Relaxed structures from a DFT study of these cases:
- W on Zn's site with added H near the interface of amorphous Al2O3 on amorphous InGaZn4O7
- W on Zn's site near the interface of amorphous Al2O3 on amorphous InGaZn4O7

They can include metastable forms and reference structures, such as a clean host or a free molecule. Learned potentials proposed many of the starting structures, and made any amorphous part.

A periodic cell (Al52Ga11HIn11O155WZn43, net moment 1 μB), relaxed in r2SCAN:
274
Lattice="11 0 0 0 11 0 0 0 25.5228" pbc="T T T"
Al 3.609 1.361 0.025
O 5.5 3.894 0.145
Zn 3.552 4.392 0.066
Zn 0.536 1.332 0.236
O 8.541 7.745 0.162
Al 10.663 4.57 0.356
Zn 2.197 7 0.44
Zn 5.067 8.638 0.415
Ga 6.615 0.492 0.525
Zn 10.484 7.889 0.476
O 6.98 9.721 0.595
In 7.535 5.79 0.688
O 3.185 8.869 0.798
Zn 8.598 2.289 1.439
O 2.974 5.595 1.435
O 5.99 7.192 1.424
O 3.93 1.867 1.679
O 10.393 1.522 1.82
O 7.712 3.965 2.044
O 6.851 1.357 2.123
O 10.84 4.448 2.136
O 0.874 7.578 2.055
In 7.731 8.424 2.146
In 5.664 3.175 2.286
Zn 4.457 6.486 2.39
O 8.689 6.563 2.534
Zn 1.352 5.648 2.608
Zn 2.345 8.877 2.673
Zn 10.696 10.872 2.812
Ga 3.044 0.937 3.042
O 9.532 9.315 2.99
O 1.662 10.672 2.999
Zn 0.327 2.743 3.164
O 4.855 4.844 3.335
Zn 10.493 7.632 3.491
In 8.938 4.771 3.611
O 3.795 7.88 3.618
O 6.962 9.549 3.694
O 4.423 10.937 3.748
Zn 6.353 0.564 3.827
O 2.151 2.406 3.802
O 5.406 2.439 4.436
Zn 5.21 8.995 4.416
O 1.931 5.441 4.468
O 10.178 3.319 4.699
In 3.408 3.825 4.71
Ga 8.673 9.972 4.66
O 10.302 0.12 4.807
Zn 5.738 5.773 4.809
O 0.988 8.375 4.76
O 9.943 6.338 5.027
Zn 2.631 7.24 5.082
O 7.556 4.995 5.237
Zn 1.089 10.332 5.175
O 7.682 0.424 5.353
Zn 4.373 0.68 5.595
O 6.384 7.393 5.563
Zn 9.444 1.604 5.837
In 0.351 4.789 5.777
Ga 8.158 6.822 5.883
O 8.918 8.663 5.967
O 2.527 0.31 6.098
O 4.686 4.677 6.099
In 6.466 3.268 6.156
O 4.981 9.786 6.203
In 10.848 7.959 6.513
O 1.904 3.586 6.665
O 3.314 7.678 6.834
Zn 1.516 1.669 6.901
Zn 6.618 10.784 6.868
O 5.465 1.468 7.078
O 8.23 2.494 7.106
Zn 5.357 8.104 7.177
Zn 2.998 9.644 7.253
O 0.623 6.197 7.439
O 0.916 9.501 7.353
O 10.735 1.476 7.553
O 8.686 6.714 7.715
Zn 4.711 5.125 7.966
Zn 2.383 6.792 8.236
O 6.259 4.008 8.252
O 6.716 9.637 8.415
Zn 4.22 1.166 8.519
Zn 9.722 2.885 8.454
Ga 2.016 3.809 8.525
Zn 0.025 10.774 8.466
O 5.617 6.766 8.55
Zn 7.002 2.263 8.683
Zn 7.32 5.569 8.817
O 2.58 2.088 8.92
Zn 10.289 5.722 8.883
In 8.294 8.426 8.9
O 3.881 10.284 8.922
O 3.184 5.059 9.181
O 0.442 3.996 9.433
O 8.854 4.463 9.353
O 9.475 10.031 9.554
O 5.669 1.404 9.907
O 8.6 1.999 10.027
O 2.532 7.56 9.966
Zn 5.705 10.245 10.037
O 1.097 10.752 10.133
O 10.525 7.112 10.26
O 7.567 7.114 10.397
Zn 5.578 7.332 10.382
In 2.856 9.555 10.617
Ga 8.569 0.285 10.659
In 1.878 1.541 10.834
Ga 8.513 3.641 11.037
Zn 3.523 5.26 11.14
Ga 1.148 7.175 11.079
Zn 10.722 9.684 11.18
Ga 5.514 2.493 11.315
O 4.791 8.892 11.273
O 6.718 3.879 11.382
Zn 0.418 4.362 11.362
O 7.115 10.52 11.394
Zn 9.032 6.923 11.634
O 3.307 0.326 11.82
O 3.986 3.414 11.929
O 9.614 4.918 11.878
O 9.799 0.188 12.043
O 5.012 6.189 11.995
O 1.736 5.716 12.146
O 1.232 8.738 12.054
O 0.651 2.596 12.188
Zn 6.569 5.306 12.707
O 9.377 8.568 12.672
O 8.509 2.523 12.945
Zn 7.772 9.613 12.937
Ga 10.156 1.694 12.96
Zn 4.808 7.911 12.953
O 5.531 1.634 13.18
Al 4.002 0.502 13.371
Zn 0.026 8.638 13.646
O 7.974 6.191 13.699
Zn 9.629 5.251 13.8
W 4.326 3.284 13.882
Al 1.945 6.081 13.994
O 3.152 7.439 14.033
Ga 7.197 2.052 14.124
O 6.415 8.475 14.095
Zn 1.348 2.744 14.153
O 3.143 1.774 14.255
O 6.17 3.978 14.346
O 2.735 4.445 14.308
O 0.266 6.775 14.289
O 4.2 10.032 14.373
O 0.055 1.256 14.461
O 10.761 3.985 14.519
O 7.22 10.874 14.571
O 1.274 9.67 14.817
Al 7.571 7.364 14.968
Al 2.865 8.917 14.982
H 4.186 6.36 15.228
Al 5.819 9.884 15.235
Al 0.33 10.982 15.568
O 7.856 1.928 15.874
O 9.009 7.783 15.927
Al 6.014 4.793 16.022
O 4.303 5.73 15.97
O 9.68 10.384 15.968
Al 8.14 0.212 16.068
O 4.521 3.289 16.09
O 1.837 5.995 16.06
O 6.618 6.485 16.142
Al 0.214 6.769 16.087
Al 10.813 3.884 16.23
Al 2.866 4.397 16.212
O 1.501 3.209 16.319
O 5.335 0.246 16.548
O 3.165 8.396 16.636
O 6.39 9.001 16.676
O 10.197 5.505 16.762
O 7.482 4.277 16.946
Al 9.7 8.954 17.016
O 0.877 0.515 17.071
Al 4.826 1.844 17.131
O 0.34 8.262 17.07
O 9.869 2.959 17.313
Al 3.404 6.519 17.481
Al 1.584 1.96 17.597
Al 7.989 2.632 17.557
Al 8.644 5.423 17.648
O 7.718 0.027 17.785
Al 6.364 7.507 17.758
O 3.278 1.553 17.947
Al 1.898 8.712 17.888
O 3.094 4.737 17.952
Al 6.058 10.303 18.005
O 6.152 2.479 18.164
O 4.981 6.548 18.385
O 7.735 6.647 18.532
O 2.344 7.224 18.664
O 9.466 9.458 18.693
O 2.247 10.089 18.873
O 1.092 2.947 18.966
O 5.86 8.84 19.032
O 8.76 1.938 19.11
Al 10.186 3.102 19.172
O 9.13 4.603 19.182
O 5.121 0.226 19.344
Al 8.927 0.171 19.28
Al 3.353 0.4 19.314
Al 2.508 4.204 19.547
Al 5.733 3.126 19.743
O 6.426 4.732 20.049
O 3.936 3.096 20.104
O 1.095 5.311 20.071
Al 5.156 5.96 20.061
O 0.708 8.456 20.144
Al 9.979 8.544 20.096
Al 8.116 5.671 20.205
O 10.664 0.293 20.265
Al 1.971 6.985 20.373
O 9.272 7.045 20.465
Al 1.172 10.184 20.463
O 3.538 5.581 20.611
Al 4.996 8.66 20.577
O 7.746 10.803 20.575
O 2.437 0.458 20.827
Al 6.12 0.376 20.951
O 10.509 3.046 20.976
O 3.273 8.34 20.984
O 5.918 2.111 21.163
O 5.841 7.179 21.155
Al 0.546 4.388 21.448
Al 10.73 1.444 21.707
O 9.524 9.219 21.669
O 5.262 9.995 21.656
Al 4.249 2.642 21.867
O 2.175 3.779 22.016
O 8.35 5.58 22.042
O 1.807 6.648 22.15
Al 9.013 7.321 22.213
Al 8.391 10.485 22.259
O 0.923 10.106 22.378
O 9.212 1.135 22.535
Al 3.268 5.341 22.521
Al 2.334 0.341 22.635
O 3.966 1.149 22.768
O 4.704 4.109 22.79
Al 2.957 8.075 22.774
O 1.059 1.649 22.935
O 6.807 0.34 22.953
O 10.758 4.837 22.968
O 7.605 7.987 22.985
O 4.201 6.833 23.129
Al 5.961 7.234 23.09
O 10.429 7.509 23.274
O 7.53 3.392 23.375
Al 8.929 4.596 23.358
Al 10.6 9.325 23.415
Al 5.041 10.546 23.406
O 3.24 9.839 23.481
Al 7.871 1.677 23.558
Al 0.806 6.363 23.689
Al 1.637 3.278 23.787
O 8.939 9.96 23.921
Al 6.02 4.234 23.997
O 2.258 5.09 24.076
O 5.726 8.868 24.102
O 6.532 5.894 24.182
O 1.933 7.858 24.246
Al 7.68 8.888 24.583
O 3.044 2.752 24.718
Al 2.103 9.569 25.034
O 5.031 0.406 25.074
O 0.396 3.164 25.108
O 9.054 4.721 25.127
O 0.282 9.529 25.106
O 7.97 1.475 25.273
O 2.157 0.345 25.408
O 0.313 6.139 25.427

A periodic cell (Al52Ga11HIn11O155WZn43, net moment 1 μB), relaxed in r2SCAN:
274
Lattice="11 0 0 0 11 0 0 0 25.5228" pbc="T T T"
Al 3.623 1.357 0.033
Zn 3.555 4.394 0.054
Zn 0.554 1.339 0.195
O 5.508 3.899 0.168
O 8.555 7.751 0.173
Al 10.679 4.577 0.351
Zn 2.225 6.982 0.403
Zn 5.085 8.64 0.4
Ga 6.636 0.498 0.523
Zn 10.504 7.898 0.456
O 6.997 9.728 0.59
In 7.555 5.813 0.688
O 3.202 8.856 0.788
Zn 8.609 2.31 1.419
O 2.983 5.6 1.439
O 6.003 7.206 1.439
O 3.942 1.881 1.688
O 10.417 1.557 1.808
O 6.866 1.372 2.118
O 7.748 3.983 2.057
O 10.851 4.46 2.14
O 0.883 7.595 2.088
In 7.747 8.448 2.138
In 5.694 3.2 2.274
Zn 4.453 6.517 2.386
Zn 1.356 5.675 2.597
O 8.681 6.585 2.553
Zn 2.366 8.899 2.626
Zn 10.687 10.895 2.76
Ga 3.053 0.966 3.042
O 9.55 9.342 2.971
O 1.665 10.689 3.006
Zn 0.332 2.762 3.171
O 4.856 4.873 3.315
Zn 10.504 7.671 3.523
In 8.954 4.801 3.628
O 3.797 7.92 3.614
O 6.975 9.621 3.651
O 2.157 2.42 3.822
O 4.403 10.985 3.807
Zn 6.324 0.647 3.86
O 5.488 2.518 4.382
Zn 5.27 8.99 4.39
O 1.948 5.457 4.462
Ga 8.663 10.029 4.626
O 10.199 3.35 4.714
In 3.437 3.837 4.692
O 10.297 0.177 4.774
Zn 5.769 5.745 4.79
O 0.953 8.411 4.837
O 9.96 6.341 5.021
Zn 2.61 7.283 5.058
Zn 1.076 10.368 5.067
O 7.693 0.478 5.349
O 7.582 5.003 5.264
O 6.391 7.396 5.479
Zn 4.298 0.539 5.685
In 0.375 4.814 5.773
Zn 9.446 1.614 5.885
Ga 8.158 6.858 5.873
O 8.917 8.687 5.883
O 4.685 4.689 6.092
O 2.433 0.232 6.157
In 6.465 3.26 6.179
O 5.108 9.776 6.179
In 10.797 7.98 6.579
O 1.883 3.576 6.68
O 3.27 7.72 6.815
Zn 6.655 10.856 6.896
O 5.382 1.498 7.019
Zn 1.521 1.669 6.957
Zn 5.3 8.105 7.096
O 8.224 2.49 7.154
O 0.603 6.182 7.432
Zn 2.821 9.605 7.364
O 10.733 1.491 7.593
O 0.829 9.416 7.603
O 8.747 6.825 7.699
Zn 4.725 5.162 7.965
O 6.281 4.067 8.237
Zn 2.349 6.81 8.228
O 5.664 6.825 8.447
Zn 4.227 1.202 8.542
Zn 9.744 2.893 8.537
Ga 2.011 3.836 8.541
O 6.84 9.839 8.499
Zn 0.072 10.853 8.613
Zn 7.042 2.361 8.767
Zn 7.352 5.637 8.827
Zn 10.29 5.729 8.929
In 8.338 8.521 8.946
O 3.858 10.313 8.858
O 2.603 2.149 8.997
O 3.171 5.123 9.127
O 8.835 4.478 9.382
O 0.443 4.027 9.457
O 9.532 10.083 9.67
O 5.694 1.458 9.896
O 2.471 7.654 9.911
O 8.62 2.036 10.089
Zn 5.708 10.319 10.085
O 10.522 7.081 10.303
O 7.594 7.156 10.336
Zn 5.595 7.432 10.271
O 1.153 10.961 10.269
In 2.85 9.611 10.59
Ga 8.554 0.323 10.735
In 2.101 1.701 11.02
Ga 8.462 3.677 11.114
Zn 3.542 5.231 11.137
Ga 1.157 7.219 11.091
O 4.79 8.934 11.21
Ga 5.457 2.504 11.346
Zn 10.789 9.847 11.299
O 6.656 3.896 11.401
Zn 0.393 4.431 11.409
O 7.106 10.549 11.448
O 3.551 0.335 11.659
O 3.79 3.288 11.706
O 5.031 6.287 11.739
Zn 8.992 6.94 11.666
O 9.584 4.946 11.909
O 1.212 8.786 12.05
O 0.604 2.632 12.142
O 1.767 5.736 12.104
O 9.736 0.217 12.159
Zn 6.326 5.256 12.806
O 9.34 8.535 12.75
O 8.474 2.556 12.938
Zn 4.799 7.896 12.899
Ga 10.137 1.766 13.009
Zn 7.783 9.662 13.007
O 5.534 1.672 13.188
Al 4.044 0.519 13.297
H 4.616 4.972 13.428
O 7.854 6.152 13.684
Zn 0.009 8.56 13.692
O 2.981 1.78 13.849
W 4.301 3.329 13.86
Zn 9.513 5.225 13.853
O 3.111 7.53 13.893
Al 2.057 6.091 14.027
O 6.38 8.473 14.079
Ga 7.188 2.159 14.2
Zn 1.315 2.772 14.199
O 2.606 4.381 14.306
O 0.338 6.707 14.325
O 4.205 10.082 14.317
O 0.047 1.27 14.471
O 10.591 3.899 14.533
O 6.246 3.804 14.571
O 7.198 10.86 14.599
O 1.249 9.675 14.774
Al 7.569 7.393 14.943
Al 2.868 8.957 14.91
Al 5.789 9.864 15.245
Al 0.335 10.983 15.559
O 7.93 1.899 15.889
O 4.204 2.908 15.888
O 9.029 7.798 15.873
O 9.695 10.374 15.977
Al 8.145 0.177 16.073
Al 6.101 4.894 16.052
O 4.416 5.422 16.125
O 1.988 6.017 16.095
Al 0.351 6.717 16.125
Al 10.773 3.848 16.24
Al 2.949 4.29 16.216
O 6.689 6.542 16.177
O 1.447 3.215 16.349
O 5.311 0.185 16.567
O 3.225 8.526 16.555
O 6.434 9 16.681
O 10.263 5.501 16.789
O 7.542 4.295 16.988
Al 9.748 8.921 16.992
O 0.891 0.507 17.064
Al 4.755 1.77 17.098
O 0.393 8.235 17.067
O 9.863 2.947 17.365
Al 3.495 6.338 17.445
Al 1.568 1.958 17.621
Al 7.987 2.621 17.555
Al 8.709 5.426 17.687
O 7.723 0.029 17.799
Al 6.399 7.504 17.769
Al 2.005 8.683 17.818
O 3.252 1.526 18.006
O 3.073 4.603 18.011
Al 6.073 10.279 17.996
O 6.09 2.497 18.087
O 5.021 6.548 18.426
O 7.774 6.643 18.561
O 2.44 7.191 18.609
O 9.491 9.434 18.681
O 2.255 10.037 18.878
O 1.067 2.89 19.031
O 5.911 8.834 19.049
O 8.727 1.931 19.143
Al 10.172 3.081 19.206
O 9.17 4.609 19.229
O 5.131 0.204 19.343
Al 8.933 0.153 19.268
Al 3.357 0.349 19.315
Al 2.491 4.134 19.594
Al 5.724 3.103 19.701
O 6.435 4.698 20.057
O 1.103 5.306 20.067
Al 5.17 5.933 20.073
Al 10.001 8.518 20.088
O 3.948 3.063 20.161
Al 8.119 5.665 20.217
O 0.728 8.411 20.163
O 10.678 0.276 20.272
Al 2.006 6.965 20.326
Al 1.187 10.146 20.446
O 9.298 7.024 20.492
O 3.555 5.56 20.636
Al 5.027 8.636 20.573
O 7.77 10.775 20.582
O 2.452 0.416 20.83
Al 6.138 0.345 20.912
O 10.489 3.047 21.023
O 3.304 8.324 20.978
O 5.973 2.086 21.134
O 5.862 7.153 21.174
Al 0.517 4.413 21.446
Al 10.75 1.432 21.706
O 9.546 9.203 21.675
O 5.291 9.976 21.659
Al 4.348 2.606 21.875
O 2.133 3.803 22.025
O 8.333 5.582 22.065
O 1.819 6.647 22.143
Al 9.026 7.319 22.223
Al 8.412 10.475 22.257
O 0.946 10.082 22.385
O 9.236 1.12 22.547
Al 3.268 5.332 22.511
Al 2.359 0.322 22.616
O 3.997 1.133 22.775
O 4.714 4.084 22.818
Al 2.966 8.063 22.756
O 1.084 1.624 22.949
O 6.828 0.328 22.977
O 10.749 4.865 22.981
O 7.617 7.979 22.999
O 4.21 6.823 23.146
Al 5.971 7.225 23.089
O 10.431 7.509 23.306
O 7.54 3.386 23.401
Al 8.934 4.598 23.364
Al 10.616 9.322 23.406
Al 5.066 10.546 23.399
O 3.258 9.838 23.489
Al 7.892 1.667 23.555
Al 0.813 6.366 23.678
Al 1.652 3.271 23.768
O 8.96 9.954 23.927
Al 6.033 4.233 24.014
O 2.272 5.091 24.089
O 5.741 8.866 24.106
O 6.536 5.895 24.214
O 1.941 7.862 24.239
Al 7.693 8.892 24.577
O 3.042 2.743 24.731
Al 2.12 9.57 25.019
O 5.046 0.406 25.088
O 0.402 3.169 25.095
O 9.064 4.726 25.142
O 0.298 9.538 25.113
O 8.001 1.474 25.276
O 0.336 6.146 25.44
O 2.176 0.333 25.464

A periodic cell (Al52Ga11HIn11O155WZn43, net moment 1 μB), relaxed in r2SCAN:
274
Lattice="11 0 0 0 11 0 0 0 25.5228" pbc="T T T"
Al 3.624 1.35 0.028
Zn 3.553 4.388 0.049
Zn 0.556 1.335 0.176
O 5.506 3.893 0.166
O 8.555 7.742 0.169
Al 10.68 4.57 0.347
Zn 2.226 6.974 0.399
Zn 5.086 8.636 0.393
Ga 6.641 0.493 0.519
Zn 10.504 7.892 0.453
O 7.002 9.723 0.582
In 7.556 5.807 0.684
O 3.204 8.85 0.786
Zn 8.61 2.31 1.413
O 2.98 5.592 1.437
O 6.001 7.201 1.435
O 3.938 1.874 1.686
O 10.419 1.556 1.793
O 6.865 1.369 2.114
O 7.746 3.98 2.054
O 10.848 4.454 2.136
O 0.882 7.589 2.09
In 7.745 8.441 2.126
In 5.692 3.195 2.264
Zn 4.449 6.515 2.379
Zn 1.35 5.671 2.592
O 8.679 6.582 2.553
Zn 2.366 8.893 2.618
Zn 10.688 10.887 2.727
O 9.55 9.34 2.943
Ga 3.051 0.961 3.04
O 1.665 10.682 2.994
Zn 0.327 2.754 3.164
O 4.852 4.867 3.303
Zn 10.497 7.67 3.52
In 8.951 4.797 3.625
O 3.794 7.915 3.612
O 6.97 9.624 3.628
O 2.15 2.41 3.826
O 4.395 10.98 3.815
Zn 6.311 0.646 3.853
O 5.48 2.516 4.372
Zn 5.273 8.986 4.378
O 1.943 5.451 4.457
Ga 8.66 10.036 4.59
O 10.293 0.18 4.744
O 10.193 3.343 4.709
In 3.434 3.834 4.676
Zn 5.764 5.739 4.776
O 0.941 8.409 4.841
O 9.956 6.332 5.016
Zn 2.597 7.281 5.049
Zn 1.068 10.366 5.039
O 7.689 0.475 5.331
O 7.577 5.005 5.262
O 6.378 7.393 5.457
Zn 4.291 0.511 5.7
In 0.369 4.814 5.767
O 8.915 8.684 5.827
Zn 9.435 1.609 5.855
Ga 8.149 6.873 5.852
O 4.674 4.687 6.08
O 2.418 0.214 6.155
In 6.454 3.26 6.159
O 5.135 9.768 6.174
In 10.773 7.983 6.577
O 1.863 3.572 6.686
O 3.252 7.724 6.808
Zn 1.509 1.666 6.93
Zn 6.673 10.842 6.891
O 5.379 1.489 7.023
O 8.206 2.468 7.132
Zn 5.273 8.089 7.071
O 0.593 6.185 7.425
Zn 2.773 9.594 7.373
O 10.725 1.48 7.574
O 0.795 9.404 7.627
O 8.742 6.87 7.682
Zn 4.709 5.142 7.959
O 6.273 4.058 8.222
Zn 2.337 6.81 8.224
O 5.655 6.819 8.424
Zn 4.198 1.192 8.534
Zn 9.731 2.884 8.483
Ga 1.984 3.829 8.547
O 6.876 9.875 8.524
Zn 0.064 10.861 8.626
Zn 6.995 2.315 8.714
Zn 7.34 5.662 8.753
O 3.834 10.303 8.844
Zn 10.311 5.743 8.932
O 2.591 2.151 9.011
In 8.339 8.517 8.997
O 3.152 5.123 9.108
O 8.831 4.497 9.265
O 0.429 4.032 9.479
O 9.531 10.09 9.697
O 5.672 1.45 9.883
O 2.436 7.657 9.905
O 8.602 2.045 10.065
Zn 5.692 10.321 10.078
O 10.487 7.063 10.337
Zn 5.586 7.425 10.251
O 1.134 10.982 10.285
O 7.584 7.128 10.35
In 2.832 9.612 10.587
Ga 8.524 0.331 10.718
In 2.092 1.716 11.04
Ga 8.428 3.729 10.953
Zn 3.503 5.233 11.112
Ga 1.13 7.23 11.102
O 4.784 8.932 11.187
Ga 5.446 2.488 11.341
Zn 10.781 9.885 11.333
O 6.655 3.873 11.387
Zn 0.371 4.442 11.449
O 7.08 10.576 11.458
O 3.548 0.336 11.638
O 3.795 3.303 11.708
O 4.985 6.291 11.703
Zn 8.969 6.898 11.734
O 9.526 4.893 11.875
O 1.199 8.803 12.046
O 1.758 5.744 12.1
O 9.673 0.234 12.175
O 0.577 2.633 12.151
Zn 6.244 5.243 12.762
O 9.312 8.517 12.782
Zn 4.819 7.909 12.883
Ga 10.116 1.765 13.023
Zn 7.776 9.672 12.999
O 8.486 2.642 13.105
O 5.517 1.655 13.17
Al 4.028 0.519 13.28
H 4.655 4.981 13.486
O 7.785 6.065 13.664
Zn 10.993 8.562 13.711
O 2.96 1.788 13.808
Zn 9.108 4.69 13.796
W 4.301 3.321 13.865
O 3.161 7.54 13.889
Al 2.092 6.113 14.018
O 6.412 8.48 14.067
Zn 1.302 2.788 14.209
Ga 7.149 2.047 14.255
O 2.619 4.391 14.302
O 4.216 10.089 14.295
O 0.471 6.808 14.37
O 0.031 1.289 14.486
O 10.629 3.979 14.549
O 6.231 3.716 14.628
O 7.187 10.902 14.605
O 1.255 9.72 14.742
Al 7.591 7.357 14.912
Al 2.86 8.976 14.889
Al 5.78 9.861 15.243
Al 0.333 10.993 15.563
O 7.952 1.875 15.939
O 4.152 2.859 15.875
O 9.017 7.795 15.87
O 9.697 10.362 15.978
Al 8.146 0.155 16.11
Al 6.127 4.88 16.053
Al 0.414 6.718 16.134
Al 2.958 4.27 16.225
O 4.441 5.37 16.157
O 2.041 5.993 16.151
O 6.684 6.541 16.156
Al 10.796 3.894 16.255
O 1.45 3.216 16.353
O 3.227 8.598 16.535
O 5.318 0.19 16.566
O 6.415 8.998 16.675
O 10.308 5.536 16.831
O 7.585 4.31 16.973
Al 9.762 8.902 16.987
O 0.883 0.511 17.073
Al 4.753 1.768 17.102
O 0.415 8.242 17.067
O 9.884 2.981 17.37
Al 3.505 6.276 17.481
Al 1.57 1.958 17.625
Al 8.015 2.642 17.56
Al 8.744 5.439 17.696
Al 6.402 7.494 17.754
Al 2.03 8.691 17.807
O 7.719 10.983 17.824
O 3.253 1.521 18.015
O 3.092 4.557 18.038
Al 6.062 10.264 17.995
O 6.094 2.517 18.078
O 5.036 6.528 18.431
O 7.779 6.641 18.558
O 2.468 7.197 18.607
O 9.512 9.42 18.68
O 2.258 10.034 18.889
O 1.074 2.877 19.046
O 5.902 8.821 19.046
O 8.749 1.913 19.124
Al 10.184 3.078 19.207
O 9.169 4.6 19.24
Al 8.942 0.134 19.266
O 5.136 0.202 19.342
Al 3.358 0.346 19.322
Al 2.496 4.111 19.622
Al 5.728 3.096 19.701
O 6.441 4.689 20.066
O 1.108 5.305 20.062
Al 5.178 5.924 20.08
Al 10.012 8.506 20.088
O 3.957 3.043 20.18
Al 8.117 5.66 20.219
O 0.738 8.4 20.175
O 10.685 0.267 20.28
Al 2.012 6.963 20.322
O 9.305 7.013 20.493
Al 1.193 10.138 20.45
O 3.563 5.548 20.64
Al 5.03 8.627 20.572
O 7.781 10.767 20.586
O 2.459 0.409 20.839
Al 6.148 0.333 20.903
O 10.487 3.045 21.027
O 3.311 8.315 20.983
O 5.993 2.075 21.132
O 5.868 7.146 21.178
Al 0.51 4.42 21.442
Al 10.755 1.429 21.705
O 9.553 9.193 21.676
O 5.299 9.97 21.655
Al 4.375 2.588 21.883
O 2.123 3.805 22.016
O 8.33 5.58 22.068
O 1.823 6.639 22.142
Al 9.03 7.314 22.222
Al 8.421 10.468 22.258
O 0.954 10.074 22.394
O 9.243 1.115 22.55
Al 3.269 5.324 22.508
Al 2.365 0.314 22.621
O 4.008 1.121 22.782
O 4.716 4.072 22.822
Al 2.971 8.054 22.756
O 1.089 1.618 22.949
O 6.835 0.317 22.983
O 10.746 4.866 22.98
O 7.621 7.975 22.998
O 4.213 6.813 23.148
Al 5.975 7.218 23.089
O 10.433 7.503 23.31
O 7.541 3.38 23.4
Al 8.933 4.594 23.363
Al 10.622 9.314 23.407
Al 5.073 10.538 23.397
O 3.266 9.828 23.489
Al 7.896 1.661 23.553
Al 0.815 6.36 23.676
Al 1.654 3.266 23.759
O 8.968 9.947 23.928
Al 6.036 4.227 24.014
O 2.274 5.083 24.086
O 5.744 8.857 24.103
O 6.539 5.888 24.215
O 1.943 7.855 24.238
Al 7.697 8.886 24.572
O 3.042 2.736 24.727
Al 2.123 9.562 25.015
O 5.049 0.396 25.091
O 0.403 3.167 25.087
O 9.064 4.719 25.142
O 0.302 9.53 25.118
O 8.005 1.47 25.275
O 0.339 6.14 25.44
O 2.178 0.326 25.454
